DFT results

Crystal & Space group & Case & Functional & Average DOS within approximately ±0.4 eV of the Fermi level [states/eV per atom] \\
\hline
Hf$_3$TaNi$_2$ intermetallic & Fmm2 & neutral Hf on the Ni site ($\mathrm{Hf_{Ni}}$), 36-atom host supercell & PBEsol & 1.004 \\